When the reaction O-[C4H12NSi]* + HfCp(OMe)3 → O-Hf(C5H5)(OMe)2* + [C4H12NSi]OMe (HfCp(OMe)3 = (cyclopentadienyl)trimethoxohafnium) at a full inhibitor layer of bis(dimethylamino)dimethylsilane (bound by SiMe2(NMe2)2 + H* → SiC4H12N* + C2H7N; 2.1 per nm²) on OH-terminated amorphous SiO2 (4.1 OH nm⁻²) (cell footprint 1.45 nm², gas pressure set to 10 Pa) is calculated with transition-state theory on ωB97M-V//r2SCAN+rVV10 (remark: not checked against measurements; an unconfirmed saddle; one patch of a glass that a learned potential made; the slab has a lower form; with estimated vibrations), the log10 of the rate constant from the adsorbed state in s⁻¹ at 250 °C is -5.9. When the reaction N-H* + HfCp2Cl2 → N-Hf(C5H5)2Cl* + HCl (HfCp2Cl2 = dichlorobis(cyclopentadienyl)hafnium) at a full inhibitor layer of acetic acid (bound by AcOH + NH2* → C2H3O2* + NH3; 4.3 per nm²) on amorphous Si3N4 with surface densities of 4.3 NH2 and 4.3 NH per nm² (cell footprint 1.16 nm², gas pressure set to 10 Pa) is calculated with transition-state theory on HSE06-D3(BJ)//r2SCAN+rVV10 (remark: not checked against measurements; a higher saddle may lie on the way; a spectator ligand has slipped on or left its metal; its edge-sharing tetrahedra may be unusually reactive; one patch of a glass that a learned potential made; the slab has a lower form; with estimated vibrations), the log10 of the rate constant from the adsorbed state in s⁻¹ at 250 °C is -24.7.